First-principles data

At the DFT-PBEsol level, HgCaLi (P6̄m2) (wavelength: 633, thickness: 10) shows a minimum plasma energy over polarizations of 4.93 eV, an intermediate-to-maximum principal plasma frequency ratio of 1, a transparency bandwidth above the lowest plasmon energy of 0.00 eV, an optical reflectance for 633 nm light of 85 %, a −ε′/ε″ (633 nm) of 2.94 and a lightness index L* of 93.
According to DFT-r2SCAN, Bi₃Ca₄Sb (Pm3̄m) (wavelength: 550, thickness: 10) has a minimum plasma energy over polarizations of 3.64 eV, a transparency bandwidth above the lowest plasmon energy of 0.00 eV, an optical reflectance for 550 nm light of 21 %, a −ε′/ε″ (550 nm) of 0.00, a lightness index L* of 61 and an a* (+ red, − green) of 30.
According to DFT-PBE, Al₃Pd₂Ca (P6/mmm) (wavelength: 633, thickness: 10) has a minimum plasma energy over polarizations of 5.28 eV, an optical reflectance for 633 nm light of 55 %, a −ε′/ε″ (633 nm) of 0.44, a lightness index L* of 77, an a* (+ red, − green) of 0.00 and a b* of 12.
At the DFT-r2SCAN level, NbTlS₂ (P6₃/mmc) shows a minimum plasma energy over polarizations of 2.66 eV, a planar-surface αs of 57 % and a visible light transmission (VLT) at 200 nm film thickness of 1 %.
According to DFT-PBEsol, NbTiCCl₂ (P3m1) (wavelength: 633, thickness: 10) has a minimum plasma energy over polarizations of 0.29 eV, an optical reflectance for 633 nm light of 37 %, a −ε′/ε″ (633 nm) of 0.00, a lightness index L* of 64, an a* (+ red, − green) of 2 and a b* of 5.
According to DFT-r2SCAN, Pt2CuAl4 (R-3m) has a minimum plasma energy over polarizations of 6.74 eV, a planar-surface αs of 27 %, a −ε′/ε″ (633 nm) of 2.61, an optical reflectance for 633 nm light of 81 % and a visible light transmission (VLT) at 10 nm film thickness of 65 %.
At the DFT-PBEsol level, HgTh₃C (Pm3̄m) (wavelength: 450, thickness: 10) shows a minimum plasma energy over polarizations of 4.74 eV, an optical reflectance for 450 nm light of 64 %, a −ε′/ε″ (450 nm) of 0.79, a lightness index L* of 85, an a* (+ red, − green) of -1 and a b* of 2.
At the DFT-r2SCAN level, IrLiO₃ (R3c) shows a minimum plasma energy over polarizations of 2.92 eV, a planar-surface αs of 48 %, a visible light transmission (VLT) at 200 nm film thickness of 12 %, an optical reflectance for 633 nm light of 25 %, a −ε′/ε″ (633 nm) of 0.31 and a reflectance difference between polarizations at 633 nm of 21 points.
At the DFT-r2SCAN level, Os₃CsO₉ (P6/mmm) (wavelength: 633, thickness: 10) shows a minimum plasma energy over polarizations of 4.37 eV, a transparency bandwidth above the lowest plasmon energy of 0.37 eV, an optical reflectance for 633 nm light of 88 %, a −ε′/ε″ (633 nm) of 6.62, a lightness index L* of 73 and an a* (+ red, − green) of 46.
According to r2SCAN+rVV10, LiSb2As (P4/mmm) has a minimum plasma energy over polarizations of 6.53 eV, a planar-surface αs of 13 % and a −ε′/ε″ (300 nm) of 1.87.
At the DFT-PBEsol level, SnSbTe (P3̄m1) (wavelength: 300, thickness: 10) shows a minimum plasma energy over polarizations of 1.37 eV, an intermediate-to-maximum principal plasma frequency ratio of 1, an optical reflectance for 300 nm light of 59 %, a −ε′/ε″ (300 nm) of 0.93, a lightness index L* of 88 and an a* (+ red, − green) of -2.
According to DFT-PBEsol, InZr₃C (Pm3̄m) (wavelength: 450, thickness: 10) has a minimum plasma energy over polarizations of 3.19 eV, an optical reflectance for 450 nm light of 60 %, a −ε′/ε″ (450 nm) of 0.12, a lightness index L* of 78, an a* (+ red, − green) of -5 and a b* of -7.